We ran r²SCAN+rVV10 on a HfO2(011) [Pbca]/GaN(11-20) [P63mc] stack and found that its separation work is 1.65 J/m², its minimum atom–atom distance between film and substrate is 1.88 Å and its interfacial dipole energy is -0.597 eV.

When a VTc(110) [Pm-3m]/HfO2(100) [P42/nmc] stack is calculated with r²SCAN+rVV10 (remark: this method failed a lab check: work of separation), the separation work is 2.01 J/m².

We ran r²SCAN+rVV10 on a SrTiO3(110) [Pm-3m]/BaZnF4(110) [Cmc21] stack and found that its separation work is 1.23 J/m², its minimum atom–atom distance between film and substrate is 1.96 Å and its interfacial dipole energy is 0.143 eV.

When a TaTe4(100) [P4/mcc]/HfO2(11-1) [P21/c] stack is calculated with r²SCAN+rVV10 (remark: this method failed a lab check: work of separation), the separation work is 0.445 J/m².

We ran r²SCAN+rVV10 on a TiO2(110) [P42/mnm]/Si2N2O(110) [Cmc21] stack and found that its separation work is 1.50 J/m², its minimum atom–atom distance between film and substrate is 1.65 Å and its interfacial dipole energy is -1.02 eV.

We ran r²SCAN+rVV10 on R-3m BaSiF6(10-10) on I23 Bi12SiO20(100) and found that its separation work is 0.457 J/m², its minimum atom–atom distance between film and substrate is 2.61 Å and its interfacial dipole energy is 0.325 eV.

When a MgO(100) [Fm-3m]/SnS(100) [Pnma] stack is calculated with r²SCAN+rVV10, the separation work is 0.441 J/m², the minimum atom–atom distance between film and substrate is 3.04 Å and the interfacial dipole energy is -0.255 eV.

When a CaWO4(001) [I41/a]/Bi2TeO6(010) [Cmce] stack is calculated with r²SCAN+rVV10, the separation work is 1.21 J/m², the minimum atom–atom distance between film and substrate is 2.33 Å and the interfacial dipole energy is -0.663 eV.

We ran r²SCAN+rVV10 on a Cr5B3(101) [I4/mcm]/ZnP2(001) [P43212] stack (remark: this method failed a lab check: work of separation) and found that its separation work is 2.45 J/m².

When a CaF2(110) [Fm-3m]/BiFeO3(11-20) [R3c] stack is calculated with r²SCAN+rVV10, the separation work is 1.12 J/m², the minimum atom–atom distance between film and substrate is 2.27 Å and the interfacial dipole energy is -0.668 eV.

We ran r²SCAN+rVV10 on Fm-3m BaF2(111) on F-43m InP(111)B, fit 2 and found that its separation work is 0.397 J/m², its minimum atom–atom distance between film and substrate is 2.15 Å and its interfacial dipole energy is -0.348 eV.

We ran r²SCAN+rVV10 on a SrF2(110) [Fm-3m]/MgB7(010) [Imma] stack and found that its separation work is 1.49 J/m², its minimum atom–atom distance between film and substrate is 1.98 Å and its interfacial dipole energy is -2.12 eV.

We ran r²SCAN+rVV10 on a Mg2SiO4(100) [Pnma]/Ca4As2O(001) [I4/mmm] stack and found that its separation work is 1.47 J/m², its minimum atom–atom distance between film and substrate is 2.32 Å and its interfacial dipole energy is -1.41 eV.

We ran r²SCAN+rVV10 on a TeO3(01-12) [R-3c]/GaN(10-10) [P63mc] stack and found that its separation work is 1.90 J/m², its minimum atom–atom distance between film and substrate is 1.80 Å and its interfacial dipole energy is 2.97 eV.

When a TiN(100) [Fm-3m]/BaNbO3(100) [Pm-3m] stack is calculated with r²SCAN+rVV10, the separation work is 3.11 J/m², the minimum atom–atom distance between film and substrate is 2.12 Å and the work function difference (TiN minus BaNbO3) is 0.207 eV.

When a SrCl2(110) [Fm-3m]/ZnAl2S4(100) [Fd-3m] stack, fit 2 is calculated with r²SCAN+rVV10, the separation work is 0.354 J/m², the minimum atom–atom distance between film and substrate is 2.23 Å and the interfacial dipole energy is -1.34 eV.

When a TiN(100) [Fm-3m]/SrS(100) [Fm-3m] stack, fit 2 is calculated with r²SCAN+rVV10 (remark: this method failed a lab check: work of separation), the separation work is 0.601 J/m².

We ran r²SCAN+rVV10 on a Ti(0001) [P63/mmc]/In2Ge2O7(010) [C2/m] stack, fit 3 (remark: this method failed a lab check: work of separation) and found that its separation work is 4.01 J/m².

We ran r²SCAN+rVV10 on an Au(111) [Fm-3m]/MgWO4(010) [P2/c] stack (remark: this method failed a lab check: work of separation) and found that its separation work is 0.521 J/m².

We ran r²SCAN+rVV10 on a GaN(11-20) [P63mc]/ZnSnF6(01-12) [R-3] stack and found that its separation work is 1.60 J/m², its minimum atom–atom distance between film and substrate is 1.88 Å and its interfacial dipole energy is -2.87 eV.

We ran r²SCAN+rVV10 on a Cd(10-10) [P63/mmc]/BAs(110) [F-43m] stack (remark: this method failed a lab check: work of separation) and found that its separation work is 1.01 J/m².

We ran r²SCAN+rVV10 on Fm-3m SrF2(111) on Immm Sr2PdO3(001) and found that its separation work is 0.701 J/m², its minimum atom–atom distance between film and substrate is 2.51 Å and its interfacial dipole energy is 0.870 eV.

When P42/mnm MgTa2O6(100) on Fm-3m GeTe(100) is calculated with r²SCAN+rVV10, the separation work is 0.275 J/m², the minimum atom–atom distance between film and substrate is 2.79 Å and the interfacial dipole energy is 0.216 eV.

We ran r²SCAN+rVV10 on Co(0001) on Y2SiO5(001) (X2 oxyorthosilicate structure) (remark: this method failed a lab check: a work of adhesion's change between two substrates) and found that its ideal work of separation (W_sep) is 1.05 J/m², its W_adh (upper limit 2 × metal surface energy) is 1.05 J/m² and its Young's contact angle is 126 °.